Simulation summary

Crystal; Symmetry; System; Theory; Remark; Result
Zn₂SeTe; P-6m2, hexagonal; fixed Fe₂SeTe cell; DFT-PBE; doubtful; "average nearest-neighbour interatomic distance 2.557 angstrom; average distance from the Zn site to its 8 nearest neighbors 2.626 angstrom"
zincblende FeN; F-43m, cubic; uniaxially strained by +1.6% along [110], zero transverse strain; DFT-PBEsol; -; "average nearest-neighbour interatomic distance 1.814 angstrom; minimum distance from Fe to its nearest neighbors 1.814 angstrom; longest center-to-vertex distance in the Fe coordination polyhedron 1.821 angstrom"
YSc4GaN6; P4mm; +2% uniaxial strain along [001], other dimensions held; DFT-PBEsol; -; "average nearest-neighbour interatomic distance 2.161 angstrom; minimum distance from N to its nearest neighbors 2.023 angstrom; longest center-to-vertex distance in the N coordination polyhedron 2.585 angstrom"
CoTi; Pm-3m, cubic; fixed CoFe cell; DFT-PBEsol; -; "average nearest-neighbour interatomic distance 2.424 angstrom; average distance from the Ti site to its 8 nearest neighbors 2.424 angstrom"
Fe2SiO4; Fmm2; +2.25% shear strain between [010] and [100]; DFT (LDA); -; "average nearest-neighbour interatomic distance 1.732 angstrom; minimum distance from Si to its nearest neighbors 1.637 angstrom; longest center-to-vertex distance in the Si coordination polyhedron 1.643 angstrom"
SnSO4; -; sheet, -1% biaxial strain in its plane; DFT-PBEsol; -; "average nearest-neighbour interatomic distance 1.602 angstrom; separation of the outermost nuclei along the surface normal 4.916 angstrom; minimum distance from Sn to its nearest neighbors 2.173 angstrom; longest center-to-vertex distance in the Sn coordination polyhedron 2.184 angstrom"
Zr2Cd; I4/mmm; on the lattice of Zr2Ag; DFT-PBEsol; -; "average nearest-neighbour interatomic distance 3.006 angstrom; average distance from the Cd site to its 12 nearest neighbors 3.072 angstrom"
ScIn2AlO6; R3; +3% uniaxial strain along [1-100], other dimensions held; DFT-PBEsol; -; "average nearest-neighbour interatomic distance 2.002 angstrom; minimum distance from In to its nearest neighbors 2.125 angstrom; longest center-to-vertex distance in the In coordination polyhedron 2.324 angstrom"
Cd₂SSe; Pmn2₁, orthorhombic; +1.2% shear, axes [100] and [010]; DFT (LDA); -; "average nearest-neighbour interatomic distance 2.513 angstrom; minimum distance from Se to its nearest neighbors 2.580 angstrom; longest center-to-vertex distance in the Se coordination polyhedron 2.598 angstrom"
AgInTe2; P-4m2; +2.4% shear strain between [001] and [110]; DFT-PBE; -; "average nearest-neighbour interatomic distance 2.806 angstrom; minimum distance from In to its nearest neighbors 2.853 angstrom; longest center-to-vertex distance in the In coordination polyhedron 2.865 angstrom"
Nb4CN3; Cmmm; +2.25% shear strain between [001] and [010]; DFT-r2SCAN; -; "average nearest-neighbour interatomic distance 2.181 angstrom; minimum distance from Nb to its nearest neighbors 2.138 angstrom; longest center-to-vertex distance in the Nb coordination polyhedron 2.297 angstrom"
monoclinic Nb6C5; C2/m; +2.4% biaxial strain in the (001) plane, other dimensions held; DFT-PBEsol; -; "average nearest-neighbour interatomic distance 2.143 angstrom; minimum distance from C to its nearest neighbors 2.103 angstrom; longest center-to-vertex distance in the C coordination polyhedron 2.299 angstrom"
Te; Pm-3m, cubic; uniaxially strained by -3% along [110], zero transverse strain; DFT-r2SCAN; -; "average nearest-neighbour interatomic distance 3.139 angstrom; minimum distance from Te to its nearest neighbors 3.139 angstrom; longest center-to-vertex distance in the Te coordination polyhedron 3.187 angstrom"
CdGaAlSe4; I-4; on the lattice of ZnGaAlSe4; DFT-r2SCAN; -; "average nearest-neighbour interatomic distance 2.412 angstrom; average distance from the Cd site to its 4 nearest neighbors 2.603 angstrom"
Mn₂TeSe; R-3m, rhombohedral; +3% shear, axes [11-20] and [0001]; DFT-PBEsol; -; "average nearest-neighbour interatomic distance 2.648 angstrom; minimum distance from Se to its nearest neighbors 2.597 angstrom; longest center-to-vertex distance in the Se coordination polyhedron 2.662 angstrom"
Ag₂PdH₄; I4/mmm, tetragonal; fixed K₂PdH₄ cell; DFT-r2SCAN; -; "average nearest-neighbour interatomic distance 1.998 angstrom; average distance from the Ag site to its 8 nearest neighbors 2.831 angstrom"